Ge substitutional at the S site of freestanding single-layer 2H-WS2 by rev-vdW-DF2 => most stable charge with Fermi level in mid gap 0.00 e
Sn substitutional at the S site of freestanding single-layer 2H-MoS2 by dielectric-dependent range-separated hybrid r2SCAN => most stable charge with Fermi level in mid gap 0.00 e, highest stable charge 1 e, lowest stable charge -1 e
magnesium ad-atom on a single freestanding sheet of 2H-phase WSe2 by r2SCAN+rVV10 => most stable charge with Fermi level in mid gap 0.00 e